{"compound": "FePt2", "space_group": "P-3m1, No. 164", "method": "GGA-PBE", "density of electronic states g(E) within roughly 0.2 eV on either side of the Fermi level [states/eV per atom]": 0.769, "average v_F [10⁵ m/s]": 5.014, "spin polarisation of the electronic states near the Fermi level [%]": -37.12, "largest local magnetic moment (spin contribution) [μ_B]": 3.072}
{"compound": "Co6NiPt", "space_group": "P-6m2, No. 187", "system": "+1% uniaxial strain parallel to [11-20]", "method": "BLYP", "density of electronic states g(E) within roughly 0.2 eV on either side of the Fermi level [states/eV per atom]": 0.693, "spin polarisation of the electronic states near the Fermi level [%]": -52.79, "largest local magnetic moment (spin contribution) [μ_B]": 1.660}
{"compound": "HfNbO6Pb2", "space_group": "P4/mmm, No. 123", "system": "+1.5% (001) biaxial strain", "method": "r2SCAN+rVV10", "density of electronic states g(E) within roughly 0.2 eV on either side of the Fermi level [states/eV per atom]": 0.373}
{"compound": "LiO8", "space_group": "C2/m, No. 12", "method": "LDA", "density of electronic states g(E) within roughly 0.2 eV on either side of the Fermi level [states/eV per atom]": 0.345}